Calculated properties

VZn in P4/nmm | r2SCAN meta-GGA | max. atomic moment: 1.06 Bohr magnetons | magnetization: 0.00 T | absolute value of the spin polarization at E_F: 0.00 % | ferromagnetic stabilization energy relative to the lowest competing magnetic order: -27 meV per magnetic atom